First-principles data

gas-phase dissociation SiMe(OMe) → Si(OMe) + CH3; r2SCAN-D4//ωB97X-D3(BJ) (remark: not checked against measurements); D_0 2.92 eV
the gas-phase dissociation AlMe2(NCO) → AlMe(NCO) + CH3; B2GP-PLYP-D3(BJ)//ωB97X-D3(BJ) (remark: not checked against measurements); D_0 3.50 eV
reaction IrFCl2(g) → IrCl2(g) + F(g); r2SCAN-D4//ωB97X-D3(BJ) (remark: not checked against measurements); D_0 3.46 eV
gas-phase dissociation InCpCl2 → InCpCl + Cl; B2GP-PLYP-D3(BJ)//ωB97X-D3(BJ) (remark: not checked against measurements); D_0 3.61 eV
reaction VOCl2(g) → VCl2(g) + O(g); B2GP-PLYP-D3(BJ)//ωB97X-D3(BJ) (remark: not checked against measurements); D_0 6.16 eV
gas-phase dissociation Ru(allyl)2(cod) → Ru(allyl)2 + cod, cod: 1,5-cyclooctadiene; ωB97M-V//ωB97X-D3(BJ) (remark: not checked against measurements; a ground state's spin is unsure); D_0 2.33 eV
gas-phase dissociation SeH(SiMe3) → SeH + SiMe3; ωB97M-V//ωB97X-D3(BJ) (remark: not checked against measurements); D_0 3.55 eV
the gas-phase dissociation SiH2I → SiH2 + I; r2SCAN-D4//ωB97X-D3(BJ) (remark: not checked against measurements); D_0 2.65 eV
Au + NH3 dissociation channel of the isolated Au(NH3) molecule; ωB97M-V//ωB97X-D3(BJ) (remark: not checked against measurements); D_0 0.46 eV
gas-phase dissociation Mo(cod)(CO)4 → Mo(cod)(CO)3 + CO, cod: 1,5-cyclooctadiene; r2SCAN-D4//ωB97X-D3(BJ) (remark: not checked against measurements); D_0 1.61 eV
reaction Mo(SiH3)F5(g) → Mo(SiH3)F4(g) + F(g); ωB97M-V//ωB97X-D3(BJ) (remark: not checked against measurements); D_0 3.48 eV
reaction RhH2Cl(g) → RhH2(g) + Cl(g); B2GP-PLYP-D3(BJ)//ωB97X-D3(BJ) (remark: not checked against measurements; a species has a lower, rearranged form); D_0 3.15 eV
loss of SiH3 from Co(SiH3)(CO)2 to give Co(CO)2 in the gas phase; ωB97M-V//ωB97X-D3(BJ) (remark: not checked against measurements; the double hybrid and the other functionals disagree; a ground state's spin is unsure); D_0 1.98 eV
gas-phase dissociation Zr(NMe2)(OH)2 → Zr(NMe2)(OH) + OH; r2SCAN-D4//ωB97X-D3(BJ) (remark: not checked against measurements; a ground state's spin is unsure); D_0 5.66 eV
gas-phase dissociation nacnac → CH3NC(CH3)CHC(CH3)N + CH3, parent molecule: the neutral radical of the N,N'-dimethyl-2,4-pentanediiminato ligand; r2SCAN-D4//ωB97X-D3(BJ) (remark: not checked against measurements); D_0 2.73 eV
loss of SH from CH2SH to give CH2 in the gas phase, parent molecule: sulfanylmethyl radical; B2GP-PLYP-D3(BJ)//ωB97X-D3(BJ) (remark: not checked against measurements); D_0 3.75 eV
gas-phase dissociation YHEt2 → YHEt + C2H5; CCSD(T)//ωB97X-D3(BJ) (remark: not checked against measurements); D_0 2.89 eV
gas-phase dissociation InMe3(PMe3) → InMe3 + PMe3; r2SCAN-D4//ωB97X-D3(BJ) (remark: not checked against measurements); D_0 0.76 eV
gas-phase dissociation YCl3(SMe2) → YCl2(SMe2) + Cl; ωB97M-V//ωB97X-D3(BJ) (remark: not checked against measurements); D_0 5.78 eV
the gas-phase dissociation Si2H5Cl → SiH3SiHCl + H, parent molecule: chlorodisilane; PBE0-D3(BJ)//ωB97X-D3(BJ) (remark: not checked against measurements); D_0 3.55 eV
gas-phase dissociation SiH2(nBu) → SiH2 + nBu; ωB97M-V//ωB97X-D3(BJ) (remark: not checked against measurements); D_0 2.50 eV
gas-phase dissociation Ga(OEt)3 → Ga(OEt)2 + OEt; r2SCAN-D4//ωB97X-D3(BJ) (remark: not checked against measurements; a structure keeps a stray imaginary mode); D_0 3.45 eV
the gas-phase dissociation GaCl2(OSiMe3) → GaCl(OSiMe3) + Cl; r2SCAN-D4//ωB97X-D3(BJ) (remark: not checked against measurements); D_0 4.19 eV
gas-phase dissociation GaMe2(OMe) → GaMe(OMe) + CH3; CCSD(T)//ωB97X-D3(BJ) (remark: not checked against measurements); D_0 3.23 eV